DFT results

## Er-doped, O-deficient tetragonal ZrO2 (P42/nmc) with Er on 6.25% of cation sites and compensating vacancies on 1.56% of O sites, film constrained in plane to the (001) net of the polar phase, biaxially strained by 0%, own lowest-energy orientation, alloy modeled by one Zr30Er2O63 SQS
r²SCAN+rVV10 results
remark: not checked against measurements
minimum pseudocubic lattice parameter: 5.075 Å
intermediate pseudocubic lattice parameter: 5.091 Å
longest edge of the pseudocubic cell: 5.279 Å